Calculated properties

N-for-Si substitution near the SiO2/Si(001) interface, 1.5 Å into the Si from interface 2, at a site bonded to 2 O + 2 Si; HISS (remark: one site in one model; includes a wider rearrangement of the stack; its rebonding leaves an atom further out short of a bond; the same calculation in HSE06 missed its lab check); transition level above valence band of Si (+1/0) 0.03 eV
vacant O site with F introduced at the defect near the boundary between Si4O5N2 and (001)-oriented Si, 4.7 Å into the amorphous Si4O5N2 from interface 1; TASK (remark: one site in one model; its depth differs with its charge; the same calculation in HSE06 missed its lab check); transition level above valence band of Si (+1/0) 0.23 eV
an O vacancy with added 2 H near the interface of La-doped HfO2/SiO2 on Si(001), 0.2 Å into the amorphous HfO2 from interface 2, the first interface of SiO2 with HfO2; DFT (r2SCAN) (remark: one site in one model; one charge is only metastable; the passivant doesn't stay bonded at the defect; its depth differs with its charge; the same calculation in HSE06 missed its lab check); transition level above valence band of Si (+4/+3) 1.48 eV; transition level above valence band of Si (+3/+2) -1.40 eV
a Si vacancy near the interface of Si3N4 on Si(111), 0.7 Å into the Si from interface 1, at a site bonded to 1 N + 3 Si; hybrid DFT (HSE06) (remark: one site in one model; a nearby site is lower; a lower state of another sort isn't counted; the defect moves or rebonds away from this site; includes a wider rearrangement of the stack; this method missed its lab check); transition level above valence band of Si (+1/0) 0.50 eV; transition level below conduction band of Si (+1/0) 0.63 eV; transition level above valence band of amorphous Si3N4 (+1/0) 1.99 eV; transition level below conduction band of amorphous Si3N4 (+1/0) 2.46 eV
interstitial H near the interfaces of the Si(001)/SiO2/ZrO2 stack, 2.1 Å into the amorphous SiO2 from interface 2, the first interface of SiO2 with ZrO2, bonded to 1 O at charge +1, bonded to 1 Zr at charge -1; hybrid DFT (HSE06) (remark: one site in one model; this method missed its lab check); transition level above valence band of Si (+1/-1) 0.52 eV; transition level below conduction band of Si (+1/-1) 0.60 eV; transition level above valence band of amorphous SiO2 (+1/-1) 4.16 eV; transition level below conduction band of amorphous SiO2 (+1/-1) 3.32 eV; transition level above valence band of amorphous ZrO2 (+1/-1) 3.61 eV; transition level below conduction band of amorphous ZrO2 (+1/-1) 1.45 eV
O vacancy near the interface of Hf0.5Zr0.5O2/SiO2 on the Si(001) substrate, 2.7 Å into the amorphous SiO2 from interface 2, the first interface of SiO2 with Hf0.5Zr0.5O2, at a site bonded to 2 Si; hybrid DFT (HSE06) (remark: one site in one model; not converged with the cell's size; this method missed its lab check); transition level above valence band of Si (+2/0) 0.02 eV; transition level below conduction band of Si (+2/0) 1.10 eV; transition level above valence band of amorphous SiO2 (+2/0) 3.71 eV; transition level below conduction band of amorphous SiO2 (+2/0) 3.76 eV; transition level above valence band of amorphous Hf0.5Zr0.5O2 (+2/0) 3.13 eV; transition level below conduction band of amorphous Hf0.5Zr0.5O2 (+2/0) 2.18 eV
near-interfacial oxygen vacancy in the Si2N2O/Si(001) system, 0.3 Å into the amorphous Si2N2O from interface 1, at a site bonded to 2 Si; hybrid DFT (HSE06) (remark: one site in one model; includes a wider rearrangement of the stack; not converged with the cell's size; this method missed its lab check); transition level above valence band of Si (+2/0) 0.21 eV; transition level below conduction band of Si (+2/0) 0.92 eV; transition level above valence band of amorphous Si2N2O (+2/0) 1.72 eV; transition level below conduction band of amorphous Si2N2O (+2/0) 3.29 eV